Simulation summary

| Compound | Symmetry | Case | Method | Shortest Ta–P bond length, q = -1 [angstrom] | off-center displacement of Ta (charge state -1) [angstrom] |
|---|---|---|---|---|---|
| ordered In0.5Al0.5P | P-4m2, tetragonal | Ta-on-In substitution | HSE06 hybrid DFT | 2.45 | 0.02 |